| compound | space group | method | calculated band-gap energy [eV] |
|---|---|---|---|
| cubic K2SnBr6 | - | vdW-DF3-opt2 | 0.83 |
| AgTiO2F | I2_12_12_1, orthorhombic | HSE06+D3 | 3.09 |